Task: estimate the r2SCAN+rVV10 result for C49 titanium disilicide.
Answer: density of states N(E) averaged over approximately EF ± 0.2 eV 0.244 states/eV per atom

Q: What does rSCAN give for PtCoO2 (R-3m) (at 15 GPa)?
A: The density of states N(E) averaged over approximately EF ± 0.2 eV is 0.123 states/eV per atom.

Q: What does DFT (LDA) give for Zr2SSe2Te (P3m1, no. 156)?
A: The density of states N(E) averaged over approximately EF ± 0.2 eV is 0.238 states/eV per atom.

Q: What does optB86b-vdW+U give for Zn4MgSe5 (R-3m, no. 166)?
A: The density of states N(E) averaged over approximately EF ± 0.2 eV is 0.228 states/eV per atom.